YNbO4 (yttrium niobate) (space group Cmmm) / GW (G₀W₀@PBEsol) / calculated Eg (direct): 3.962 eV [experiment: YNbO4 (C2/c): band gap = 4.1 eV]
Al3Ga2P5 (space group R3m) / GFN1-xTB (tight binding) / average volume per atom: 21.8 Å³/atom
Li3AsO4 (trilithium arsenate) (space group Pmn2_1), [001] axis strained uniaxially by -1.2% / GGA-PBEsol / conduction-band effective mass: 0.60 m₀
CdHgS2 (space group P-4m2) / GGA-PBEsol / wavenumber of the lowest-lying optical phonon at the Brillouin zone centre (negative if imaginary): 33.16 cm-1
CuCd (space group Pm-3m), +1% biaxial strain parallel to (001) / r²SCAN (remark: without LO-TO splitting) / highest Γ-point phonon frequency: 162 cm-1
RuCo4Cu (space group C2/m), -2.4% uniaxial strain along [100] / GGA-PBE / net magnetization: 0.99 μB per atom
Sn2GeSe3 (space group P-3m1) / MACE-MPA-0 (machine-learned potential) / average volume per atom: 25.9 Å³/atom
WP (space group P-6m2) / LDA / C13: 192.5 GPa / C33: 562.4 GPa / C44: 194.7 GPa / νH: 0.255 / longitudinal wave speed cL in a polycrystal: 6.128 km s⁻¹ / vt (polycrystal): 3.514 km s⁻¹